DFT results

MoP₂ (molybdenum diphosphide) in Cmc2₁, (021) surface plane by DFT-r2SCAN -> surface energy 1.71 J/m^2
Au₂Th (0001) in P6/mmm by r2SCAN+rVV10 -> surface energy 1.49 J/m^2
SrPtP in P213, (100) surface by DFT-r2SCAN -> surface energy 0.94 J/m^2
TiNb7B8S8 in P3m1, (0001) surface by DFT-r2SCAN -> surface energy 0.56 J/m^2
Er₃Pt₂ (10-10) in R-3 by DFT-r2SCAN -> surface energy 1.16 J/m^2
Al₁₂Ni (107) in I4/mmm, NM calculation by DFT-r2SCAN -> surface energy 1.12 J/m^2
NaCl-type protactinium nitride (331) by DFT-PBE -> surface energy 2.10 J/m^2
marcasite-type osmium diantimonide (010) by r2SCAN+rVV10 -> surface energy 1.60 J/m^2
A15 triniobium aluminide (110) in Pm-3n by DFT-PBE -> surface energy 2.15 J/m^2
CaPb₃ (110) in Pm-3m by DFT-PBE -> surface energy 0.49 J/m^2
Ru₂Si₂Sr (001) in I4/mmm, same facet, different termination by DFT-r2SCAN -> surface energy 1.19 J/m^2
ThRu3C in Pm-3m, (100) surface by DFT-r2SCAN -> surface energy 2.16 J/m^2
CsPt₄Zn₂ (001) in P4/mmm by DFT-PBE -> surface energy 0.22 J/m^2
CdGeI₃ (10-12) in P-31m by r2SCAN+D4 (remark: perhaps lowered by a distortion) -> surface energy 0.11 J/m^2
CePa4 in P4/nmm, (001) surface by DFT-r2SCAN -> surface energy 1.05 J/m^2
CaPtBi in F-43m, (111) surface by r2SCAN+rVV10 -> surface energy 0.92 J/m^2
As₃CsRu₄ (001) in P4/mmm, same facet, different termination by r2SCAN+rVV10 -> surface energy 0.70 J/m^2
As₂Ni₄Y (110) in P4₂/mnm, NM calculation by DFT-r2SCAN -> surface energy 1.52 J/m^2
PdReZr₂ (111) in Fm-3m by r2SCAN+rVV10 -> surface energy 2.32 J/m^2
IrLaP (112) in I4₁md by DFT-PBE -> surface energy 0.95 J/m^2
RaSSe (201) in C2/m by r2SCAN+rVV10 (remark: perhaps lowered by a distortion) -> surface energy 0.40 J/m^2
AuMo₆S₈ (21-31) in R-3 by DFT-r2SCAN -> surface energy 0.62 J/m^2
AuSiTh (11-22) in P-6m2 by r2SCAN+rVV10 -> surface energy 1.64 J/m^2
Hf2Te in I4/mmm, (112) surface by r2SCAN+rVV10 -> surface energy 0.45 J/m^2
L12 Pd₃Ti (110) by r2SCAN+rVV10 -> surface energy 2.44 J/m^2
LiTe₃Zr₂ (0001) in P6₃/mmc, same facet, different termination by r2SCAN+rVV10 -> surface energy 0.70 J/m^2
WSi2O7 in P2, (010) surface by r2SCAN+rVV10 (remark: may be polar) -> surface energy 0.41 J/m^2
AcNRh (110) in P4/mmm by DFT-r2SCAN -> surface energy 0.92 J/m^2
CsNiAs in Pnma, (001) surface by DFT-r2SCAN -> surface energy 0.22 J/m^2
CaPd₂Si₂ (101) in I4/mmm by DFT-r2SCAN -> surface energy 1.28 J/m^2
Ag₄H₂Pd₉Sr₄ (0001) in R-3m by DFT-r2SCAN -> surface energy 0.49 J/m^2
Cu₂Pd (10-10) in P-3m1 by DFT-PBE -> surface energy 1.46 J/m^2